According to DFT (r2SCAN), an In atom (with a share of the trapped electrons; neighbours O at 2.08, 2.19 and 2.24 Å; nearest metal Zn at 2.59 Å; 1.79 Å from the defect) at an O vacancy (charge 0; the missing O was bonded to 2 In and 1 Zn; nearest metals In at 1.8 Å, Zn at 2.2 Å, In at 2.5 Å, Ga at 3.3 Å and In at 3.6 Å) in low-density non-crystalline InGaZnO4 (mass density 4.75 g/cm³) (remark: not checked against measurements; a learned potential made the glass; includes a lasting rearrangement of the glass; with the core hole its sign may differ) has an initial-state In 1s binding-energy shift (relative to its element's mean in the defect-free film) of 0.43 eV and an initial-state In 1s binding-energy shift (relative to the same atom without the defect) of 0.61 eV.